First-principles data

intermetallic YNi4GaAl2(11-20) surface (space group R-3m, No. 166), 4.0 Å film by LDA (remark: doubtful: it includes the strain energy of another functional's geometry) -> surface energy 1.92 J/m2
wolframite-type zinc tungstate, Pd_Zn defect, 1 in 4 by PBEsol+DMFT -> largest lasting moment of a d shell in the paramagnet 1.544 μB, largest instantaneous moment of a d shell 1.677 μB